[r2SCAN+rVV10] clean Si(001)-2×1, strained by −3.0% in its plane, reaction Sb (adatom) + Si (top layer) → Sb (top layer) + Si (adatom) (incorporation of an adatom), 2.22 nm² cell: Hirshfeld charge of the Sb atom (as an adatom) = 0.12 e, Hirshfeld charge of the Sb atom (in the top layer) = 0.07 e